* NF3 adsorbed on a β-Si3N4(0001) surface terminated with 6.0 NH2 nm⁻² and 6.0 NH nm⁻², coverage 0.67 × 10¹⁴ cm⁻², molecular state: r2SCAN+rVV10 net Bader charge on the adsorbate -0.04 e, vacuum level shift on adsorption 0.13 eV
* SiH3(NMe2) adsorbed on bare β-Mo2N(001), coverage 0.69 × 10¹⁴ cm⁻², molecular state: r2SCAN+rVV10 (remark: partly dissociated, with a bond stretched by over 18%; the surface is metastable, as it has a lower form; at best metastable, as a reacted form is lower in r2SCAN+rVV10) net Bader charge on the adsorbate -0.65 e, work function change on adsorption -0.23 eV
* atomic H adsorbed on bare Si(111), with adatoms and rest atoms (2×2), 0.65 adsorbates per nm²: r2SCAN+rVV10 (remark: the gap nearly closes, so it's sensitive to the cell and method; some Bader basins are ill defined) net Bader charge on the adsorbate -0.66 e
* acetic acid adsorbed on amorphous Al2O3 with 7.2 OH per nm², coverage 0.90 × 10¹⁴ cm⁻², molecular state: r2SCAN+rVV10 (remark: one small patch, and a learned potential made the glass; the surface is metastable, as it has a lower form) net Bader charge on the adsorbate -0.07 e, vacuum level shift on adsorption -0.56 eV
* AlCl3 on Al/Ni-terminated NiAl(110) in the presence of preadsorbed chlorine (7.5 × 10¹⁴ atoms/cm²), supercell area of 0.94 nm²: rev-vdW-DF2 (remark: the layer rearranges into a higher form than its reference, and a lower one may exist; an adsorbed state may be short-lived) net Bader charge on the adsorbate -0.25 e, work function change on adsorption 1.13 eV, highest harmonic wavenumber of the adsorbate 473 cm-1
* clean amorphous InGaZnO4 with adsorbed H2O, coverage 0.86 × 10¹⁴ cm⁻², molecular state: r2SCAN+rVV10 (remark: one small patch, and a learned potential made the glass; at best metastable, as a reacted form is lower in r2SCAN+rVV10) net Bader charge on the adsorbate 0.02 e, vacuum level shift on adsorption -0.61 eV
* CH3C(N)NCH(CH2)CH2 on Al/Co-terminated CoAl(110): rev-vdW-DF2 net Bader charge on the adsorbate -2.41 e, work function change on adsorption (one adsorbate per 0.91 nm²) -1.19 eV, highest harmonic wavenumber of the adsorbate 3061 cm-1
* CCF3 adsorbed on Ir(111): rev-vdW-DF2 net Bader charge on the adsorbate -0.47 e, work function change on adsorption (one adsorbate per 1.03 nm²) 0.33 eV, highest harmonic wavenumber of the adsorbate 1177 cm-1
* BHN(C(CH3)(NCH3))(CH3)(ads) on Cu(111): rev-vdW-DF2 net Bader charge on the adsorbate -0.17 e, work function change on adsorption (one adsorbate per 0.9 nm²) -1.77 eV, highest harmonic wavenumber of the adsorbate 3068 cm-1
* SiClI adsorbed on Ni/Si-terminated NiSi(111): rev-vdW-DF2 (remark: the surface itself rearranges; a bond is so stretched that an adsorbate may be little more than its pieces; some starts fell apart, so it may be short-lived) net Bader charge on the adsorbate -0.32 e, work function change on adsorption (one adsorbate per 1.16 nm²) 0.10 eV, highest harmonic wavenumber of the adsorbate 503 cm-1
* AsH3 on substrate-free monolayer h-BN, coverage 0.74 × 10¹⁴ cm⁻², molecular state: r2SCAN+rVV10 net Bader charge on the adsorbate 0.00 e, vacuum level shift on adsorption 0.01 eV
* PH3 on amorphous Si2N2O with 1.7 NH2/nm², 3.4 OH/nm² and 3.4 NH/nm², coverage 0.85 × 10¹⁴ cm⁻², molecular state: r2SCAN+rVV10 (remark: one small patch, and a learned potential made the glass; the surface is metastable, as it has a lower form) net Bader charge on the adsorbate 0.02 e, vacuum level shift on adsorption 0.02 eV
* NH on NH-precovered Rh(111) (precoverage 6.0 nm⁻²), supercell area of 1.01 nm²: rev-vdW-DF2 net Bader charge on the adsorbate -0.52 e, work function change on adsorption -0.27 eV, highest harmonic wavenumber of the adsorbate 3350 cm-1
* NH3 adsorbed on Mo(110) precovered with 2.7 CH2CHCH2 per nm², 1.12 nm² cell: rev-vdW-DF2 net Bader charge on the adsorbate 0.04 e, work function change on adsorption -0.42 eV, highest harmonic wavenumber of the adsorbate 3425 cm-1
* Ta(NMe2)5 adsorbed on bare β-Ga2O3(010), coverage 0.73 × 10¹⁴ cm⁻², molecular state: r2SCAN+rVV10 (remark: partly dissociated, with a bond stretched by over 18%; the surface is metastable, as it has a lower form; at best metastable, as a reacted form is lower in r2SCAN+rVV10) net Bader charge on the adsorbate 0.30 e, vacuum level shift on adsorption -1.76 eV
* W(110) with adsorbed CCHCH2CH(O)CHC: rev-vdW-DF2 net Bader charge on the adsorbate -2.66 e, work function change on adsorption (one adsorbate per 1.14 nm²) -0.56 eV, highest harmonic wavenumber of the adsorbate 3005 cm-1
* CH3CHCHCH adsorbed on Si-terminated PtSi(011) (axes b < a < c): rev-vdW-DF2 net Bader charge on the adsorbate -1.23 e, work function change on adsorption (one adsorbate per 1.58 nm²) -0.39 eV, highest harmonic wavenumber of the adsorbate 3027 cm-1
* HCOOH on amorphous SiO2 with 4.1 OH/nm², coverage 0.69 × 10¹⁴ cm⁻², molecular state: r2SCAN+rVV10 (remark: one small patch, and a learned potential made the glass; the surface is metastable, as it has a lower form) net Bader charge on the adsorbate 0.01 e, vacuum level shift on adsorption 0.21 eV
* Ru(10-11) with adsorbed CH2C(CH)C(CH2)O: rev-vdW-DF2 net Bader charge on the adsorbate -1.06 e, work function change on adsorption (one adsorbate per 0.93 nm²) -0.70 eV, highest harmonic wavenumber of the adsorbate 3115 cm-1
* CO adsorbed on fluorinated monoclinic HfO2(001), with 7.6 bridging F per nm², coverage 0.95 per nm², intact: r2SCAN+rVV10 (remark: one of several forms of this termination; the surface is metastable, as it has a lower form) net Bader charge on the adsorbate 0.04 e, vacuum level shift on adsorption -0.32 eV
* SiMe3(OH) adsorbed on bare C54-TiSi2(001), coverage 0.64 × 10¹⁴ cm⁻², molecular state: r2SCAN+rVV10 (remark: the thin slab distorts; the surface is metastable, as it has a lower form) net Bader charge on the adsorbate -0.03 e, work function change on adsorption -0.64 eV
* SiFI2 adsorbed on Si-terminated CoSi2(111): rev-vdW-DF2 net Bader charge on the adsorbate -0.10 e, work function change on adsorption (one adsorbate per 1.12 nm²) 0.10 eV, highest harmonic wavenumber of the adsorbate 784 cm-1
* CF2 adsorbed on hydroxylated monoclinic ZrO2(-111) with 4.5 × 10¹⁴ bridging OH per cm², coverage 0.75 × 10¹⁴ cm⁻², molecular state: r2SCAN+rVV10 (remark: at best metastable, as a reacted form is lower in r2SCAN+rVV10) net Bader charge on the adsorbate -0.12 e, vacuum level shift on adsorption 0.29 eV
* N2H4 adsorbed on single-layer MoS2 without a substrate, coverage 0.72 × 10¹⁴ cm⁻², molecular state: r2SCAN+rVV10 net Bader charge on the adsorbate 0.03 e, vacuum level shift on adsorption -0.33 eV